transition-state theory on r2SCAN+rVV10 run on amorphous SiO2 surface with 1.4 free OH/nm², etch step (*O)3Si(OH) + H2O(g) + H2O(g) → (*O)2Si(OH)2 + *OH + H2O(g) (H2O breaking the Si-O back bond, with a second H2O as the proton's relay), scission of the 1.66 Å bond at the Si with starting Si-O bonds of 1.62, 1.64, 1.64 and 1.66 Å, in-plane cell area 1.45 nm² (remark: this method missed its lab check on barriers; a higher saddle may lie on the way; one patch of a glass that a learned potential made; one site of one small amorphous model; the barrier may be largely the molecule's release from another site; the surface is metastable, as it has a lower form) finished: log10(k/s⁻¹) for barrier crossing from the adsorbed state at 25 °C = -12.3, log10(k/s⁻¹) for barrier crossing from the adsorbed state at 250 °C = -1.3, log10(k/s⁻¹) for barrier crossing from the adsorbed state at 600 °C = 4.5
transition-state theory on RPBE//r2SCAN+rVV10 run on Si0.5Ge0.5(001)-(2×1) at the Si in-plane lattice parameter (ε = −2.0%), otherwise clean, reaction SnH2* → SnH* + H* (decomposition of an adsorbed fragment; the group's H moves to a surface Si atom that is two bonds from its site) bridging the two atoms of one dimer (Si and Si), surface cell area 2.36 nm² (remark: r2SCAN+rVV10 missed its lab check on barriers; may be too high, as neighbouring dimers tilt alike at a saddle; may include a dimer's change of tilt; one random arrangement of the alloy) finished: log10 of k in 1/s for the activated step at a temperature of 400 °C = 10.1, log10 of k in 1/s for the activated step at a temperature of 600 °C = 10.7, log10 of k in 1/s for the activated step at a temperature of 800 °C = 11.1, log10 of k in 1/s for the activated step at a temperature of 1000 °C = 11.4
transition-state theory on ωB97M-V//r2SCAN+rVV10 run on hydroxylated α-Al2O3(0001) with 15.3 bridging OH/nm², reaction Fe(CO)5 → Fe(CO)4* + CO (neutral ligand's displacement), surface cell area 1.37 nm² (remark: not checked against measurements) finished: log10(k/s⁻¹) from the adsorbed state at 300 °C = -1.2, log10(k/s⁻¹) from the adsorbed state at 400 °C = 1.0
transition-state theory on rev-vdW-DF2//r2SCAN+rVV10 run on hydrogen-terminated germanium (110) with one Ge-H bond per top-layer atom, etch step (*Ge)(*GeH)2GeF + HF(g) + HF(g) → (*GeH)2GeF2 + *GeH + HF(g) (HF breaking the Ge-Ge back bond, with a second HF as the proton's relay), 1.36 nm² supercell (remark: r2SCAN+rVV10 missed its lab check on barriers; the relay never takes the proton) finished: log10(k/s⁻¹) for barrier crossing from the adsorbed state at 25 °C = -15.6, log10(k/s⁻¹) for barrier crossing from the adsorbed state at 250 °C = -3.7, log10(k/s⁻¹) for barrier crossing from the adsorbed state at 600 °C = 2.7
transition-state theory on r2SCAN+rVV10 run on bare HfO2(-111) (monoclinic), reaction TaCl5 → TaCl4* + Cl* (dissociative adsorption), 1.31 nm² surface cell (remark: this method missed its lab check on barriers) finished: log10(k/s⁻¹) from the adsorbed state at 100 °C = 5.6, log10(k/s⁻¹) from the adsorbed state at 200 °C = 7.1, log10(k/s⁻¹) from the adsorbed state at 300 °C = 8.0, log10(k/s⁻¹) from the adsorbed state at 400 °C = 8.7
transition-state theory on rev-vdW-DF2//r2SCAN+rVV10 run on Si(100) (2×1) surface with two H per dimer, one on each dimer atom, reaction Si-H* + Mn(iPr-amd)2 → Si-Mn(iPr-amd)* + HiPr-amd (ligand exchange on a hydrogen-ended surface; iPr-amd = N,N'-diisopropylacetamidinato), surface cell area 1.18 nm² (remark: not checked against measurements; crowded by its periodic images; the products lie above the transition state) finished: log10(k/s⁻¹) from the adsorbed state at 100 °C = 7.2, log10(k/s⁻¹) from the adsorbed state at 200 °C = 8.4, log10(k/s⁻¹) from the adsorbed state at 300 °C = 9.1, log10(k/s⁻¹) from the adsorbed state at 400 °C = 9.7
transition-state theory on HSE06-D3(BJ)//r2SCAN+rVV10 run on (0001) surface of β-Si3N4 terminated by F (6.0 nm⁻²) and NH (6.0 nm⁻²), etch step (*N)SiF3 + HF(g) + HF(g) → *NH + HF(g) + SiF4(g) (HF breaking the last Si-N back bond, with a second HF as the proton's relay; once the site has reacted with 2 HF), 1.50 nm² supercell (remark: r2SCAN+rVV10 missed its lab check on barriers) finished: log10(k/s⁻¹) for barrier crossing from the adsorbed state at 25 °C = -11.2, log10(k/s⁻¹) for barrier crossing from the adsorbed state at 250 °C = -1.9, log10(k/s⁻¹) for barrier crossing from the adsorbed state at 600 °C = 3.0
transition-state theory on r2SCAN+rVV10 run on hydroxylated anatase TiO2(001), with 4.7 terminal OH per nm², reaction O-H* + O-TiI3* → (O)2TiI2* + HI (later ligand exchange; following O-H* + TiI4 → O-TiI3* + HI; the grafted Ti is bonded to one O and one OH of the surface), 1.28 nm² cell (remark: this method missed its lab check on barriers) finished: log10 of k in 1/s for the activated step at a temperature of 100 °C = 7.9, log10 of k in 1/s for the activated step at a temperature of 200 °C = 8.8, log10 of k in 1/s for the activated step at a temperature of 300 °C = 9.3, log10 of k in 1/s for the activated step at a temperature of 400 °C = 9.8
transition-state theory on HSE06-D3(BJ)//r2SCAN+rVV10 run on (100) HfF4, ligand transfer F* + AlH(CH3)2 → H* + AlF(CH3)2, which hands H to a top Hf atom (originally bonded to 6 F), surface unit cell of 1.52 nm² (remark: r2SCAN+rVV10 missed its lab check on barriers; a higher saddle may lie on the way; a lower path may exist; the products lie above the transition state) finished: log10(k/s⁻¹) from the adsorbed state at 150 °C = 5.4, log10(k/s⁻¹) from the adsorbed state at 250 °C = 6.7, log10(k/s⁻¹) from the adsorbed state at 350 °C = 7.6
transition-state theory on r2SCAN+rVV10 run on clean bixbyite In2O3(111), ligand transfer O* + SOBr2 → O-SOBr* + Br*, which hands Br to a top In atom (originally bonded to 5 O), surface unit cell of 1.78 nm² (remark: not checked against measurements; the barrier may be largely the molecule's release from another site) finished: log10(k/s⁻¹) from the adsorbed state at 150 °C = 6.9, log10(k/s⁻¹) from the adsorbed state at 250 °C = 8.1, log10(k/s⁻¹) from the adsorbed state at 350 °C = 8.9
transition-state theory on HSE06-D3(BJ)//r2SCAN+rVV10 run on (110) ZnF2, ligand transfer F* + Zn(CH3)2 → CH3* + ZnF(CH3), which hands CH3 to a top Zn atom (originally bonded to 5 F), surface unit cell of 1.65 nm² (remark: r2SCAN+rVV10 missed its lab check on barriers; the products lie above the transition state) finished: log10(k/s⁻¹) from the adsorbed state at 150 °C = 9.9, log10(k/s⁻¹) from the adsorbed state at 250 °C = 10.3, log10(k/s⁻¹) from the adsorbed state at 350 °C = 10.6